First-principles data

compound	symmetry	method	result
TaNiRuPd	Pmmm	r2SCAN	absorptive part of the interband relative permittivity at 0.5 eV 30; absorptive part of the interband relative permittivity at 0.75 eV 30; absorptive part of the interband relative permittivity at 1 eV 31; absorptive part of the interband relative permittivity at 1.25 eV 34; absorptive part of the interband relative permittivity at 1.5 eV 40; absorptive part of the interband relative permittivity at 2 eV 44
SmCo3B2	P6/mmm	r2SCAN	absorptive part of the interband relative permittivity at 0.5 eV 46; absorptive part of the interband relative permittivity at 0.75 eV 36; absorptive part of the interband relative permittivity at 1 eV 34; absorptive part of the interband relative permittivity at 1.25 eV 33; absorptive part of the interband relative permittivity at 1.5 eV 28; absorptive part of the interband relative permittivity at 2 eV 22
Ca2Ga2Sn	Cmmm	r2SCAN	absorptive part of the interband relative permittivity at 0.5 eV 21; absorptive part of the interband relative permittivity at 0.75 eV 21; absorptive part of the interband relative permittivity at 1 eV 26; absorptive part of the interband relative permittivity at 1.25 eV 22; absorptive part of the interband relative permittivity at 1.5 eV 16; absorptive part of the interband relative permittivity at 2 eV 13
Ba4CaZn5	P4/mmm	r2SCAN	absorptive part of the interband relative permittivity at 3 eV 3.9; absorptive part of the interband relative permittivity at 5 eV 3.0
Co2RhPd	P4/mmm	r2SCAN	absorptive part of the interband relative permittivity at 3 eV 13; absorptive part of the interband relative permittivity at 5 eV 5.1
TaCoAl2	P4/mmm	r2SCAN	absorptive part of the interband relative permittivity at 3 eV 13; absorptive part of the interband relative permittivity at 5 eV 7.8
FeCu5Al2	P4/mmm	r2SCAN	absorptive part of the interband relative permittivity at 3 eV 10; absorptive part of the interband relative permittivity at 5 eV 6.7
SrCa3Ga2	Pmc21	r2SCAN	absorptive part of the interband relative permittivity at 3 eV 5.3; absorptive part of the interband relative permittivity at 5 eV 2.9
Sr2MgIn3	Cm	r2SCAN	absorptive part of the interband relative permittivity at 3 eV 12; absorptive part of the interband relative permittivity at 5 eV 3.5
BaAg9In2	R-3m	r2SCAN	absorptive part of the interband relative permittivity at 3 eV 5.5; absorptive part of the interband relative permittivity at 5 eV 3.4
Y3SbAs2	Immm	r2SCAN+rVV10	absorptive part of the interband relative permittivity at 0.5 eV 2.8; absorptive part of the interband relative permittivity at 0.75 eV 2.3; absorptive part of the interband relative permittivity at 1 eV 6.3; absorptive part of the interband relative permittivity at 1.25 eV 12; absorptive part of the interband relative permittivity at 1.5 eV 13; absorptive part of the interband relative permittivity at 2 eV 10
CaIn4SnS8	R3m	r2SCAN+rVV10	absorptive part of the interband relative permittivity at 3 eV 4.0; absorptive part of the interband relative permittivity at 5 eV 8.3
Zr6NiC4	Cmcm	r2SCAN	absorptive part of the interband relative permittivity at 3 eV 13; absorptive part of the interband relative permittivity at 5 eV 9.1
AuIn8Sn2	C2/m	r2SCAN	absorptive part of the interband relative permittivity at 3 eV 7.0; absorptive part of the interband relative permittivity at 5 eV 1.8
U2SnN2	I4/mmm	r2SCAN	absorptive part of the interband relative permittivity at 0.5 eV 17; absorptive part of the interband relative permittivity at 0.75 eV 19; absorptive part of the interband relative permittivity at 1 eV 13; absorptive part of the interband relative permittivity at 1.25 eV 13; absorptive part of the interband relative permittivity at 1.5 eV 13; absorptive part of the interband relative permittivity at 2 eV 18
La2Pt4InGe3	P-4m2	r2SCAN	absorptive part of the interband relative permittivity at 0.5 eV 77; absorptive part of the interband relative permittivity at 0.75 eV 46; absorptive part of the interband relative permittivity at 1 eV 27; absorptive part of the interband relative permittivity at 1.25 eV 17; absorptive part of the interband relative permittivity at 1.5 eV 16; absorptive part of the interband relative permittivity at 2 eV 11
Sr2Ga2Sn3	C2/m	r2SCAN	absorptive part of the interband relative permittivity at 0.5 eV 57; absorptive part of the interband relative permittivity at 0.75 eV 37; absorptive part of the interband relative permittivity at 1 eV 31; absorptive part of the interband relative permittivity at 1.25 eV 32; absorptive part of the interband relative permittivity at 1.5 eV 29; absorptive part of the interband relative permittivity at 2 eV 20
SrNiSi3	I4mm	r2SCAN	absorptive part of the interband relative permittivity at 0.5 eV 60; absorptive part of the interband relative permittivity at 0.75 eV 38; absorptive part of the interband relative permittivity at 1 eV 37; absorptive part of the interband relative permittivity at 1.25 eV 25; absorptive part of the interband relative permittivity at 1.5 eV 14; absorptive part of the interband relative permittivity at 2 eV 15
Sr2Cu3GaSn4	P-4m2	r2SCAN	absorptive part of the interband relative permittivity at 0.5 eV 53; absorptive part of the interband relative permittivity at 0.75 eV 26; absorptive part of the interband relative permittivity at 1 eV 16; absorptive part of the interband relative permittivity at 1.25 eV 11; absorptive part of the interband relative permittivity at 1.5 eV 13; absorptive part of the interband relative permittivity at 2 eV 18
Y4RhIr2	R-3m	r2SCAN	absorptive part of the interband relative permittivity at 3 eV 8.9; absorptive part of the interband relative permittivity at 5 eV 9.5
ScZrSeS	R3m	r2SCAN	absorptive part of the interband relative permittivity at 3 eV 4.7; absorptive part of the interband relative permittivity at 5 eV 6.5
CaRhAs2	I4/mmm	r2SCAN	absorptive part of the interband relative permittivity at 3 eV 7.0; absorptive part of the interband relative permittivity at 5 eV 5.3
Y2HfZrP4	P2/m	r2SCAN	absorptive part of the interband relative permittivity at 0.5 eV 12; absorptive part of the interband relative permittivity at 0.75 eV 8.1; absorptive part of the interband relative permittivity at 1 eV 6.8; absorptive part of the interband relative permittivity at 1.25 eV 5.3; absorptive part of the interband relative permittivity at 1.5 eV 5.2; absorptive part of the interband relative permittivity at 2 eV 6.7
LaIrZn2Al	Imm2	r2SCAN	absorptive part of the interband relative permittivity at 3 eV 11; absorptive part of the interband relative permittivity at 5 eV 6.2